Within r²SCAN, bulk ZnTe (F-43m) in which 1.56% of the tellurium sites are occupied by arsenic (impurity density 2.8×10²⁰ cm⁻³) (dopants: neutral and periodic, lattice: undoped r2SCAN+rVV10, site symmetry: -43m) (remark: not checked against measurements) is found to have a ⟨d<sub>NN</sub>⟩ around As of 2.397 angstrom, a deviation of the arsenic position from the ideal site of 0.00 angstrom and an avg. NN bond length of the replaced host atom (undoped) of 2.633 angstrom.